Simulation summary

With DFT (PBEsol), we obtain for I2PSbSr4 (P2/m) an elastic Debye temperature of 195.4 K. Calculations on the (11-20) surface of InAlPSb (P3m1) (8.5 Å film) with PET-MAD-S 1.6 (machine-learned potential) yield a surface energy of 0.54 J/m². With DFT (PBEsol), we obtain for NbSi7C8 (P-4m2) a density of states within about 0.4 eV of the Fermi level of 0.259 states/eV per atom. Calculations on a (010)-oriented surface of Ag2Se2SnTe (Cmc2_1) (7.5 Å slab) with DFT (r2SCAN) yield an electron affinity of 4.30 eV.